Relaxed structures from a DFT study of Mo on Si's site at the C core of the 90° Shockley partial in SiC (F-43m)

They can include metastable forms and reference structures, such as a clean host or a free molecule. Learned potentials proposed many of the starting structures, and made any amorphous part.

The defect in the perfect supercell (C288MoSi287, charge +2), relaxed in r2SCAN:
576
Lattice="16.0065 -15.0911 0 16.0065 15.0911 0 0 0 12.3218" pbc="T T T"
C 16.008 -13.203 0
Si 17.787 -12.575 0
C 12.45 -10.689 0
C 17.785 -10.689 0
Si 14.228 -10.059 0
Si 19.561 -10.064 0.001
C 8.893 -8.174 0
C 14.228 -8.174 0
C 19.562 -8.175 0
Si 21.333 -7.552 0.006
Si 10.671 -7.545 0
Si 16.004 -7.545 0
C 10.671 -5.66 0
C 16.005 -5.659 0
C 21.332 -5.661 0.002
Si 7.116 -5.031 0
Si 12.448 -5.031 0
Si 17.778 -5.029 0
Si 23.08 -5.012 0.048
C 7.115 -3.145 0
C 12.449 -3.145 0
C 17.783 -3.144 0
C 23.114 -3.139 0.003
C 28.462 -3.139 0.003
Si 3.563 -2.515 0
Si 8.893 -2.518 0
Si 14.226 -2.516 0
Si 19.555 -2.511 0.001
Si 24.869 -2.482 0.048
C 3.558 -0.629 0
C 8.893 -0.63 0
C 14.228 -0.63 0
C 19.562 -0.628 0
C 24.897 -0.618 0.002
C 30.237 -0.625 0
Si 0.008 0.005 0.001
Si 5.337 -0.003 0
Si 10.671 -0.006 0
Si 16.004 0 0
Si 21.335 0.007 0.001
Si 26.681 0.012 0.006
C 5.335 1.885 0
C 10.671 1.884 0
C 16.006 1.886 0
C 21.341 1.888 0
C 26.678 1.888 0
Si 7.113 2.506 0.001
Si 12.451 2.506 0.001
Si 17.784 2.516 0
Si 23.117 2.521 0
Si 28.458 2.521 0.001
C 7.112 4.398 0
C 12.451 4.398 0.001
C 17.785 4.402 0
C 23.12 4.403 0
Si 8.89 5.006 0.003
Si 14.233 5.024 0
Si 19.564 5.032 0
Si 24.899 5.033 0
C 8.891 6.909 0.003
C 14.229 6.916 0
C 19.564 6.917 0
Si 10.676 7.48 0.007
Si 16.015 7.544 0
Si 21.344 7.547 0
C 16.011 9.432 0.001
C 21.343 9.432 0
Si 12.513 10.078 0.007
Si 17.795 10.062 0.001
C 17.788 11.948 0
Si 14.25 12.587 0.003
C 10.703 9.41 0.055
Si 15.12 -12.573 1.541
C 15.117 -10.689 1.54
C 20.452 -10.69 1.54
Si 11.561 -10.058 1.54
Si 16.895 -10.061 1.541
C 11.56 -8.174 1.54
C 16.895 -8.175 1.54
C 22.23 -8.175 1.54
Si 8.004 -7.545 1.54
Si 13.338 -7.545 1.54
Si 18.669 -7.547 1.542
C 8.004 -5.66 1.54
C 13.338 -5.66 1.54
C 18.67 -5.66 1.54
C 24.005 -5.66 1.546
Si 9.782 -5.031 1.54
Si 15.114 -5.031 1.54
Si 20.437 -5.027 1.549
C 4.448 -3.144 1.54
C 9.782 -3.145 1.54
C 15.116 -3.144 1.54
C 20.448 -3.143 1.541
C 25.788 -3.139 1.546
Si 6.227 -2.517 1.54
Si 11.56 -2.518 1.54
Si 16.891 -2.514 1.54
Si 27.574 -2.504 1.549
C 0.891 -0.628 1.541
C 6.225 -0.63 1.54
C 11.56 -0.63 1.54
C 16.895 -0.628 1.54
C 22.229 -0.625 1.541
C 27.567 -0.627 1.54
Si 2.672 0.001 1.541
Si 8.004 -0.005 1.541
Si 13.338 -0.004 1.54
Si 18.67 0.003 1.54
Si 24.001 0.014 1.549
Si 29.351 0.007 1.542
C 2.668 1.887 1.54
C 8.003 1.884 1.541
C 13.339 1.885 1.541
C 18.673 1.888 1.54
C 24.009 1.891 1.54
C 29.346 1.888 1.54
Si 4.446 2.512 1.541
Si 9.782 2.505 1.541
Si 15.118 2.512 1.54
Si 20.45 2.519 1.54
Si 25.788 2.521 1.542
C 9.782 4.398 1.542
C 15.117 4.401 1.54
C 20.452 4.403 1.54
C 25.788 4.403 1.54
Si 6.221 5.023 1.542
Si 11.563 5.012 1.543
Si 16.898 5.029 1.54
Si 22.231 5.033 1.54
C 11.565 6.911 1.547
C 16.896 6.917 1.54
C 22.231 6.917 1.54
Si 7.995 7.535 1.549
Si 13.35 7.538 1.542
Si 18.678 7.546 1.54
C 13.346 9.43 1.547
C 18.676 9.432 1.541
Si 15.136 10.065 1.543
Si 20.457 10.061 1.54
C 15.121 11.948 1.542
Si 16.905 12.579 1.541
Si 25.764 -5.013 1.593
Si 22.215 -2.503 1.552
C 16.007 -13.204 3.08
Si 17.786 -12.576 3.081
C 12.45 -10.689 3.08
C 17.785 -10.69 3.08
Si 14.228 -10.059 3.081
Si 19.561 -10.063 3.081
C 8.893 -8.174 3.08
C 14.228 -8.175 3.08
C 19.562 -8.175 3.08
Si 10.671 -7.545 3.08
Si 16.004 -7.546 3.081
Si 21.335 -7.548 3.083
C 10.671 -5.66 3.08
C 16.005 -5.659 3.08
C 21.338 -5.659 3.081
Si 7.116 -5.031 3.08
Si 12.449 -5.031 3.08
Si 17.778 -5.029 3.082
Si 23.105 -5.026 3.093
C 7.115 -3.145 3.08
C 12.449 -3.145 3.08
C 17.782 -3.144 3.08
C 23.117 -3.141 3.082
C 28.457 -3.143 3.081
Si 3.562 -2.515 3.081
Si 8.893 -2.518 3.08
Si 14.226 -2.516 3.08
Si 19.554 -2.511 3.083
Si 24.89 -2.502 3.093
C 3.558 -0.629 3.081
C 8.893 -0.63 3.081
C 14.228 -0.63 3.08
C 19.561 -0.627 3.081
C 24.898 -0.624 3.081
C 30.236 -0.628 3.08
Si 0.004 0.003 3.081
Si 5.337 -0.002 3.081
Si 10.671 -0.005 3.081
Si 16.004 0 3.08
Si 21.334 0.008 3.083
Si 26.678 0.008 3.083
C 5.336 1.886 3.08
C 10.672 1.885 3.081
C 16.006 1.887 3.08
C 21.341 1.889 3.08
C 26.678 1.888 3.08
Si 7.113 2.51 3.081
Si 12.45 2.508 3.081
Si 17.784 2.516 3.08
Si 23.117 2.522 3.082
Si 28.457 2.52 3.081
C 7.114 4.401 3.08
C 12.451 4.4 3.082
C 17.785 4.402 3.08
C 23.12 4.403 3.08
Si 8.89 5.022 3.082
Si 14.232 5.026 3.081
Si 19.564 5.032 3.08
Si 24.899 5.034 3.081
C 8.892 6.916 3.081
C 14.229 6.916 3.081
C 19.564 6.917 3.08
Si 10.669 7.537 3.086
Si 16.012 7.544 3.081
Si 21.344 7.547 3.08
C 10.674 9.43 3.087
C 16.009 9.432 3.082
C 21.343 9.432 3.08
Si 12.457 10.066 3.086
Si 17.793 10.062 3.081
C 17.787 11.947 3.081
Si 14.235 12.581 3.082
Si 15.119 -12.574 4.621
C 15.117 -10.689 4.621
C 20.453 -10.69 4.621
Si 11.56 -10.058 4.621
Si 16.895 -10.061 4.621
C 11.56 -8.174 4.621
C 16.895 -8.175 4.621
C 22.23 -8.175 4.621
Si 8.004 -7.545 4.621
Si 13.338 -7.545 4.621
Si 18.669 -7.546 4.621
C 8.004 -5.659 4.621
C 13.338 -5.66 4.621
C 18.671 -5.659 4.621
C 24.008 -5.659 4.621
Si 9.782 -5.031 4.621
Si 15.114 -5.031 4.621
Si 20.441 -5.028 4.621
Si 25.78 -5.024 4.621
C 4.448 -3.144 4.621
C 9.782 -3.145 4.621
C 15.116 -3.144 4.621
C 20.449 -3.143 4.621
C 25.788 -3.142 4.621
Si 6.227 -2.517 4.621
Si 11.56 -2.518 4.621
Si 16.89 -2.514 4.621
Si 22.22 -2.507 4.621
Si 27.57 -2.507 4.621
C 0.89 -0.628 4.621
C 6.226 -0.629 4.621
C 11.561 -0.63 4.621
C 16.894 -0.628 4.621
C 22.229 -0.626 4.621
C 27.567 -0.627 4.621
Si 2.671 0 4.621
Si 8.004 -0.004 4.621
Si 13.338 -0.004 4.621
Si 18.669 0.003 4.621
Si 24.004 0.01 4.621
Si 29.349 0.005 4.621
C 2.668 1.886 4.621
C 8.004 1.885 4.621
C 13.339 1.885 4.621
C 18.673 1.888 4.621
C 24.009 1.89 4.621
C 29.346 1.887 4.621
Si 4.446 2.513 4.621
Si 9.782 2.509 4.621
Si 15.118 2.513 4.621
Si 20.45 2.519 4.621
Si 25.788 2.521 4.621
C 9.782 4.401 4.621
C 15.118 4.401 4.621
C 20.452 4.403 4.621
C 25.788 4.403 4.621
Si 6.222 5.026 4.621
Si 11.561 5.023 4.621
Si 16.898 5.029 4.621
Si 22.231 5.034 4.621
C 11.561 6.916 4.621
C 16.896 6.917 4.621
C 22.231 6.918 4.621
Si 7.997 7.541 4.621
Si 13.343 7.543 4.621
Si 18.678 7.546 4.621
C 13.34 9.432 4.621
C 18.676 9.432 4.621
Si 15.124 10.063 4.621
Si 20.457 10.061 4.621
C 15.118 11.947 4.621
Si 16.902 12.578 4.621
Si 23.105 -5.026 6.149
Si 24.89 -2.502 6.149
C 16.007 -13.204 6.161
Si 17.786 -12.576 6.16
C 12.45 -10.689 6.161
C 17.785 -10.69 6.161
Si 14.228 -10.059 6.161
Si 19.561 -10.063 6.16
C 8.893 -8.174 6.161
C 14.228 -8.175 6.161
C 19.562 -8.175 6.161
Si 10.671 -7.545 6.161
Si 16.004 -7.546 6.161
Si 21.335 -7.548 6.158
C 10.671 -5.66 6.161
C 16.005 -5.659 6.161
C 21.338 -5.659 6.16
Si 7.116 -5.031 6.161
Si 12.449 -5.031 6.161
Si 17.778 -5.029 6.16
C 7.115 -3.145 6.161
C 12.449 -3.145 6.161
C 17.782 -3.144 6.161
C 23.117 -3.141 6.159
C 28.457 -3.143 6.16
Si 3.562 -2.515 6.16
Si 8.893 -2.518 6.161
Si 14.226 -2.516 6.161
Si 19.554 -2.511 6.159
C 3.558 -0.629 6.161
C 8.893 -0.63 6.161
C 14.228 -0.63 6.161
C 19.561 -0.627 6.161
C 24.898 -0.624 6.16
C 30.236 -0.628 6.161
Si 0.004 0.003 6.16
Si 5.337 -0.002 6.161
Si 10.671 -0.005 6.16
Si 16.004 0 6.161
Si 21.334 0.008 6.159
Si 26.678 0.008 6.158
C 5.336 1.886 6.161
C 10.672 1.885 6.16
C 16.006 1.887 6.161
C 21.341 1.889 6.161
C 26.678 1.888 6.161
Si 7.113 2.51 6.16
Si 12.45 2.508 6.16
Si 17.784 2.516 6.161
Si 23.117 2.522 6.16
Si 28.457 2.52 6.16
C 7.114 4.401 6.161
C 12.451 4.4 6.159
C 17.785 4.402 6.161
C 23.12 4.403 6.161
Si 8.89 5.022 6.159
Si 14.232 5.026 6.16
Si 19.564 5.032 6.161
Si 24.899 5.034 6.161
C 8.892 6.916 6.16
C 14.229 6.916 6.16
C 19.564 6.917 6.161
Si 10.669 7.537 6.155
Si 16.012 7.544 6.16
Si 21.344 7.547 6.161
C 10.674 9.43 6.154
C 16.009 9.432 6.159
C 21.343 9.432 6.161
Si 12.457 10.066 6.155
Si 17.793 10.062 6.16
C 17.787 11.947 6.16
Si 14.235 12.581 6.159
Si 25.764 -5.013 7.648
Si 15.12 -12.573 7.7
C 15.117 -10.689 7.701
C 20.452 -10.69 7.701
Si 11.561 -10.058 7.701
Si 16.895 -10.061 7.701
C 11.56 -8.174 7.701
C 16.895 -8.175 7.701
C 22.23 -8.175 7.701
Si 8.004 -7.545 7.701
Si 13.338 -7.545 7.701
Si 18.669 -7.547 7.7
C 8.004 -5.66 7.701
C 13.338 -5.66 7.701
C 18.67 -5.66 7.701
C 24.005 -5.66 7.696
Si 9.782 -5.031 7.701
Si 15.114 -5.031 7.701
Si 20.437 -5.027 7.692
C 4.448 -3.144 7.701
C 9.782 -3.145 7.701
C 15.116 -3.144 7.701
C 20.448 -3.143 7.7
C 25.788 -3.139 7.696
Si 6.227 -2.517 7.701
Si 11.56 -2.518 7.701
Si 16.891 -2.514 7.701
Si 22.215 -2.503 7.689
Si 27.574 -2.504 7.692
C 0.891 -0.628 7.701
C 6.225 -0.63 7.701
C 11.56 -0.63 7.701
C 16.895 -0.628 7.701
C 22.229 -0.625 7.7
C 27.567 -0.627 7.701
Si 2.672 0.001 7.701
Si 8.004 -0.005 7.701
Si 13.338 -0.004 7.701
Si 18.67 0.003 7.701
Si 24.001 0.014 7.692
Si 29.351 0.007 7.699
C 2.668 1.887 7.701
C 8.003 1.884 7.701
C 13.339 1.885 7.7
C 18.673 1.888 7.701
C 24.009 1.89 7.701
C 29.346 1.888 7.701
Si 4.446 2.512 7.7
Si 9.782 2.505 7.7
Si 15.118 2.512 7.701
Si 20.45 2.519 7.701
Si 25.788 2.521 7.7
C 9.782 4.398 7.699
C 15.117 4.401 7.701
C 20.452 4.403 7.701
C 25.788 4.403 7.701
Si 6.221 5.023 7.699
Si 11.563 5.012 7.698
Si 16.898 5.029 7.701
Si 22.231 5.033 7.701
C 11.565 6.911 7.694
C 16.896 6.917 7.701
C 22.231 6.917 7.701
Si 7.995 7.535 7.692
Si 13.35 7.538 7.699
Si 18.678 7.546 7.701
C 13.346 9.43 7.694
C 18.676 9.432 7.7
Si 15.136 10.065 7.698
Si 20.457 10.061 7.701
C 15.121 11.948 7.699
Si 16.905 12.579 7.7
C 16.008 -13.203 9.241
Si 17.787 -12.575 9.241
C 12.45 -10.689 9.241
C 17.785 -10.689 9.241
Si 14.228 -10.059 9.241
Si 19.561 -10.064 9.24
C 8.893 -8.174 9.241
C 14.228 -8.174 9.241
C 19.562 -8.175 9.241
Si 21.333 -7.552 9.236
Si 10.671 -7.545 9.241
Si 16.004 -7.545 9.241
C 10.671 -5.66 9.241
C 16.005 -5.659 9.241
C 21.332 -5.661 9.239
Si 7.116 -5.031 9.241
Si 12.448 -5.031 9.241
Si 17.778 -5.029 9.241
Si 23.08 -5.012 9.193
C 7.115 -3.145 9.241
C 12.449 -3.145 9.241
C 17.783 -3.144 9.241
C 23.114 -3.139 9.238
C 28.463 -3.14 9.238
Si 3.563 -2.515 9.241
Si 8.893 -2.518 9.241
Si 14.226 -2.516 9.241
Si 19.555 -2.511 9.24
Si 24.869 -2.482 9.193
C 3.558 -0.629 9.241
C 8.893 -0.63 9.241
C 14.228 -0.63 9.241
C 19.562 -0.628 9.241
C 24.897 -0.618 9.239
C 30.237 -0.625 9.241
Si 0.008 0.005 9.241
Si 5.337 -0.003 9.241
Si 10.671 -0.006 9.241
Si 16.004 0 9.241
Si 21.335 0.007 9.24
Si 26.681 0.012 9.236
C 5.335 1.885 9.241
C 10.671 1.884 9.241
C 16.006 1.886 9.241
C 21.341 1.888 9.241
C 26.678 1.888 9.241
Si 7.113 2.506 9.241
Si 12.451 2.506 9.241
Si 17.784 2.516 9.241
Si 23.117 2.521 9.241
Si 28.458 2.521 9.24
C 7.112 4.398 9.241
C 12.451 4.398 9.24
C 17.785 4.402 9.241
C 23.12 4.403 9.241
Si 8.89 5.006 9.238
Si 14.233 5.024 9.241
Si 19.564 5.032 9.241
Si 24.899 5.033 9.241
C 8.891 6.909 9.238
C 14.229 6.916 9.241
C 19.564 6.917 9.241
Si 10.676 7.48 9.234
Si 16.015 7.544 9.241
Si 21.344 7.547 9.241
C 10.703 9.409 9.186
C 16.011 9.432 9.24
C 21.343 9.432 9.241
Si 12.513 10.078 9.234
Si 17.795 10.062 9.241
C 17.788 11.948 9.241
Si 14.25 12.587 9.238
Si 15.121 -12.572 10.781
C 15.117 -10.688 10.781
C 20.451 -10.691 10.781
Si 11.56 -10.058 10.781
Si 16.895 -10.06 10.781
C 11.56 -8.175 10.781
C 16.895 -8.174 10.781
C 22.223 -8.18 10.781
Si 8.004 -7.545 10.781
Si 13.338 -7.545 10.781
Si 18.669 -7.547 10.781
C 8.004 -5.66 10.781
C 13.338 -5.66 10.781
C 18.672 -5.659 10.781
C 23.946 -5.681 10.781
Si 9.782 -5.031 10.781
Si 15.114 -5.03 10.781
Si 20.439 -5.026 10.781
Mo 25.788 -5.03 10.781
C 4.448 -3.144 10.781
C 9.782 -3.145 10.781
C 15.116 -3.144 10.781
C 20.451 -3.143 10.781
C 25.788 -3.076 10.781
Si 6.228 -2.517 10.781
Si 11.56 -2.518 10.781
Si 16.891 -2.514 10.781
Si 22.216 -2.504 10.781
Si 27.625 -2.483 10.781
C 0.891 -0.627 10.781
C 6.225 -0.63 10.781
C 11.56 -0.63 10.781
C 16.895 -0.628 10.781
C 22.23 -0.627 10.781
C 27.569 -0.619 10.781
Si 2.672 0 10.781
Si 8.004 -0.006 10.781
Si 13.338 -0.004 10.781
Si 18.67 0.003 10.781
Si 24.001 0.012 10.781
Si 29.36 0.012 10.781
C 2.668 1.887 10.781
C 8.003 1.884 10.781
C 13.339 1.885 10.781
C 18.673 1.887 10.781
C 24.009 1.889 10.781
C 29.346 1.89 10.781
Si 4.446 2.51 10.781
Si 9.782 2.503 10.781
Si 15.118 2.512 10.781
Si 20.45 2.519 10.781
Si 25.788 2.521 10.781
C 9.782 4.397 10.781
C 15.117 4.401 10.781
C 20.452 4.403 10.781
C 25.788 4.402 10.781
Si 6.219 5.013 10.781
Si 11.565 5.007 10.781
Si 16.898 5.029 10.781
Si 22.231 5.033 10.781
C 11.564 6.909 10.781
C 16.896 6.917 10.781
C 22.231 6.917 10.781
Si 7.993 7.48 10.781
Si 13.353 7.536 10.781
Si 18.679 7.546 10.781
C 13.347 9.431 10.781
C 18.676 9.432 10.781
Si 15.142 10.065 10.781
Si 20.457 10.061 10.781
C 15.122 11.949 10.781
Si 16.908 12.58 10.781
